Simulation summary

Pt<sub>2</sub>AsN<sub>3</sub> (P2<sub>1</sub>, #4) / PBEsol / mean distance from N to its nearest neighbour: 1.502 Å / mean distance from As to its nearest neighbour: 1.834 Å
La<sub>4</sub>B<sub>2</sub>O<sub>4</sub>N (Cm, #8) / PBEsol / mean distance from N to its nearest neighbour: 1.483 Å / mean distance from O to its nearest neighbour: 1.741 Å